Formula, System, Theory, Energy relative to the R3m phase [meV/atom]
4H-SiC, P63mc starting geometry (form 1), PBEsol, -0.28